Simulation summary

MnTiBr4 [P-3m1], u: 4.3, double counting: following, kelvin: 600 | PBEsol+DMFT at 600 K with U = 4.3 eV | magnetic ions' share of the states at the poorer edge of the gap by DMFT, taken as 0 if there is no gap or a wide band sets it 92 %
K2PtH4 [P4/mmm] | r2SCAN | density 3.68 g/cm³ | energy above competing phases 16 meV/atom | cohesive energy 2.86 eV/atom
SrLu4O7 [Cm] | r2SCAN | volume 13.5 Å³ per atom
rubidium hexafluorotantalate (RbTaF6) [R-3] | r2SCAN | volume 16.2 Å³ per atom
Rb2CuAuI6 [C2/m] | r²SCAN+rVV10 | volume 38.3 Å³ per atom
ReO3-type aluminum fluoride, non-spin-polarized | PBE | shear modulus 76 GPa | Young's modulus 188 GPa
thorium triselenide (ThSe3) [Pnma] | r2SCAN | formation energy -1.58 eV per atom
Cu3TaSe2S2 [Cmm2] | PBE | density 5.50 g/cm³ | energy above competing phases -2 meV/atom | cohesive energy 4.33 eV/atom
CaNi2Si [Pmma] | PBEsol | density 4.57 g/cm³ | states at Fermi level 0.89 per eV per atom
Tl5Mo6Te8 [Amm2], non-spin-polarized | r2SCAN | density 7.24 g/cm³ | cohesive energy 3.60 eV/atom | states at Fermi level 0.244 per eV per atom
V5OsBeSi [Pmm2] | r2SCAN | volume 12.4 Å³ per atom
BaThI6 [P-31c] | r²SCAN+rVV10 | net magnetic moment 0.00 μB per atom
CsKS [P4/nmm] | r2SCAN | net magnetic moment 0.00 μB per atom
KZnScTe3 [Cmcm] | HSE06 | theoretical least direct gap 1.77 eV
Na4WO5 [C2/m] | PBE | theoretical least direct gap 3.37 eV
K2NaSb [P4/nmm] | HSE06 | theoretical least direct gap 1.44 eV
EuCo2P2 [I4/mmm] | r2SCAN | density 7.12 g/cm³ | cohesive energy 4.59 eV/atom | states at Fermi level 0.64 per eV per atom
Fe4Co2NiIr [P4/mmm] | r2SCAN | volume 12.0 Å³ per atom
Eu2BrF3 [P-3m1] | r²SCAN+rVV10 (remark: the magnetic order is undecided) | net magnetic moment 2.33 μB per atom
NaAgF2 [Fd-3m], ion: Na, by: vacancy, directions: 1 | r²SCAN (on a learned potential's structures, which DFT didn't relax again where its forces were small, with any size correction from that potential's own relaxations) | migration barrier for Na by vacancies 0.64 eV
Hf3Ti2Ga4 [P63/mcm] | r2SCAN | volume 17.7 Å³ per atom
calcium sulfate (CaSO4) [Fmm2] | r2SCAN | theoretical band gap 6.83 eV
Ca2ZnBi2 [Pmc21] | r²SCAN+rVV10 | bulk modulus 41 GPa
CsCl-type GdAg [Pm-3m] | r2SCAN | largest atomic moment 7.26 μB | magnetisation 0.00 T | size of the spin polarisation at Fermi level 0.0 % | lead of parallel spins over the best other order -50 meV per magnetic atom